DFT results

compound & space group & case & observed & functional & remark & result \\
\hline
ordered Sr0.5Ca0.5SnO3 & I-42m, No. 121 & - & - & GGA-PBEsol & - & mass density 5.933 g/cc; mean nearest-neighbor separation 2.145 Å; a-axis length 5.609 Å; lattice parameter c 8.204 Å; mean distance d_avg of the 6 nearest atoms from the Sn site 2.055 Å \\
Hf3Co4Ni2Si6 & Fmmm, No. 69 & - & - & GGA-PBEsol & - & mass density 8.976 g/cc; mean nearest-neighbor separation 2.345 Å; a-axis length 5.227 Å; unit-cell parameter b 9.581 Å; lattice parameter c 15.62 Å \\
WMo2N3 & C2/m, No. 12 & C2/m order with 33% unlike pairs & - & r²SCAN & - & mass density 11.51 g/cc; mean nearest-neighbor separation 2.167 Å; a-axis length 12.46 Å; unit-cell parameter b 2.847 Å; lattice parameter c 7.555 Å; β (conventional cell) 115.9 degrees \\
MnAu & Pm-3m, No. 221 & - & a = 3.255 Å (β, CsCl type) & LDA & - & mass density 14.17 g/cc; mean nearest-neighbor separation 2.677 Å; a-axis length 3.091 Å; mean distance d_avg of the 8 nearest atoms from the Au site 2.677 Å \\
InGa2As3 & Cmc2_1, No. 36 & - & - & GGA-PBEsol & - & mass density 5.441 g/cc; mean nearest-neighbor separation 2.480 Å; a-axis length 12.27 Å; unit-cell parameter b 7.086 Å; lattice parameter c 6.727 Å; mean distance d_avg of the 4 nearest atoms from the As site 2.514 Å \\
FeSe2 & P-3m1, No. 164 & - & FeSe2 (ferroselite, Pnnm): density 7.134 g/cm³ (298 K, X-ray cell volume) & PBE+D3(BJ) & not the ground state & mass density 6.655 g/cc; mean nearest-neighbor separation 2.387 Å; a-axis length 3.405 Å; lattice parameter c 5.312 Å; minimum Fe–neighbor distance d_min 2.387 Å \\
Y3TlP4 & Pm-3m, No. 221 & - & - & r²SCAN & - & mass density 5.333 g/cc; mean nearest-neighbor separation 2.850 Å; a-axis length 5.701 Å; mean distance d_avg of the 6 nearest atoms from the Tl site 2.850 Å \\
Mg3GaP & Pm-3m, No. 221 & - & - & GGA-PBEsol & - & mass density 2.542 g/cc; mean nearest-neighbor separation 2.621 Å; a-axis length 4.840 Å; mean distance d_avg of the 6 nearest atoms from the P site 2.420 Å \\
MoZrS4 & P-6m2, No. 187 & - & - & PBE+D3(BJ) & - & mass density 4.521 g/cc; mean nearest-neighbor separation 2.484 Å; a-axis length 3.336 Å; lattice parameter c 12.02 Å; mean distance d_avg of the 6 nearest atoms from the Zr site 2.524 Å \\
AlGa2PAs2 & Imm2, No. 44 & - & - & r²SCAN & - & mass density 4.382 g/cc; mean nearest-neighbor separation 2.397 Å; a-axis length 3.962 Å; unit-cell parameter b 11.88 Å; lattice parameter c 5.593 Å; mean distance d_avg of the 4 nearest atoms from the Al site 2.418 Å \\
TaP & P-6m2, No. 187 & - & TaP (I41md): density 11.1 g/cm³ & GGA-PBEsol & - & mass density 11.38 g/cc; mean nearest-neighbor separation 2.517 Å; a-axis length 3.282 Å; lattice parameter c 3.314 Å; mean distance d_avg of the 6 nearest atoms from the P site 2.517 Å \\
Li2Fe2PAs & P4mm & spins alternating (110) planes & - & GGA-PBE & - & mass density 4.580 g/cc; mean nearest-neighbor separation 2.392 Å \\